[r2SCAN] LaY2ZrO [P4/mmm]: average volume per atom = 23.8 A^3/atom
[GFN1-xTB (tight binding)] ZnAg2Cl4 [I-42m, No. 121]: me* = 0.85 m_e
[r2SCAN+rVV10] CuNi3 [I4/mmm, No. 139]: average volume per atom = 10.6 A^3/atom
[PBEsol] HgAg2SiTe4 [I-42m, No. 121]: elastic stiffness constant C44 = 21.50 GPa, maximum phonon frequency at Γ (simulation cell) = 340.6 cm^-1, ν_VRH = 0.361, longitudinal wave speed cL in a polycrystal = 3.245 km/s, isotropic aggregate VS = 1.513 km/s, Debye temperature from elastic constants = 162.1 K
[PBEsol] InWTi2 [P4/mmm, No. 123], +1% uniaxial strain along [110]: average volume per atom = 17.0 A^3/atom
[PBEsol] Ni2ZrHf [Amm2, No. 38]: DOS within ~0.2 eV of EF = 0.661 states/eV per atom, average Fermi velocity = 3.268 10⁵ m/s, Voigt–Reuss–Hill shear modulus = 38.72 GPa, Young's modulus (Voigt–Reuss–Hill average) = 107.4 GPa, unscreened plasma energy averaged over polarisation directions = 3.748 eV, product of resistivity and electron mean free path, averaged over directions = 14.55 10⁻¹⁶ Ω m²
[HSE06] NiSiGe [F-43m, No. 216]: DOS within ~0.2 eV of EF = 0.256 states/eV per atom, average Fermi velocity = 9.268 10⁵ m/s
[rev-vdW-DF2] Bi4AuIn3 [I-42m, No. 121], on the lattice of In3AuSb4: theoretical energy band gap = 0.00 eV
[MACE-MPA-0 (machine-learned potential)] CuAl2-type In2Cu [I4/mcm], +3% shear strain between [001] and [100] (remark: without LO-TO splitting): highest optical phonon frequency at Γ = 153 cm^-1
[r2SCAN] V2Pd5Pt [I4/mmm] (remark: not the ground state): net magnetic moment μ = 0.35 μB per atom
[vdW-DF3-opt1] tellurium (Te) [P3_121, No. 152], +4.5% shear strain between [0001] and [1-100] (remark: doubtful: it relaxed to a cell whose proportions differ from the given one's by over 8%): E(ε) − E(0) = 10.09 meV per atom, shear stress component = 2.251 GPa
[HSE06] Ga3CuSr [I4mm, No. 107]: formation enthalpy = -0.39 eV/atom